First-principles data

* Cr2TiS4 in Cm, monoclinic: r2SCAN effective mass of electrons at an angle of 6° to the crystallographic c axis 2.0 m_0, electron effective mass along b 2.1 m_0, me* (6° from a*) 4.5 m_0
* RaMn(AsO4)2 in C2/m, monoclinic: r2SCAN+U electron effective mass along b 9.1 m_0, effective mass of electrons in the [10−1] direction 10 m_0
* Ni(NO3)2·2H2O in P21/c, monoclinic: r2SCAN+U+rVV10 electron mass 10° off the a-axis 3.7 m_0, electron effective mass in a direction tilted 10 degrees from the perpendicular to the ab plane 9.0 m_0, electron effective mass along b 13 m_0
* Cu2HgSiSe2S2 in Fmm2, orthorhombic: r2SCAN electron effective mass along b 0.13 m_0, me* along a 0.19 m_0, electron effective mass me* along the c direction 0.20 m_0
* FrRa2Nb3O10 in P4/mmm, tetragonal: r2SCAN electron effective mass in the ab plane 0.31 m_0
* C12H8FeN2 in P21/m, monoclinic: r2SCAN+rVV10 electron effective mass me* along the c direction 1.2 m_0, electron effective mass along b 12 m_0
* Sr2GeAsN in P21/m: r2SCAN electron effective mass along b 0.13 m_0, me* (24° from a*) 0.45 m_0, effective mass of electrons at an angle of 24° to the crystallographic c axis 1.5 m_0
* LiAgIn2S4 in I-42m, tetragonal: r2SCAN electron effective mass in the ab plane 0.23 m_0, electron effective mass me* along the c direction 0.25 m_0